DFT results

crystal & symmetry & theory & elastic shear modulus [GPa] & Young modulus [GPa] \\
\hline
Rb3Au3As2 & R-3m & r2SCAN+rVV10 & 10 & 27 \\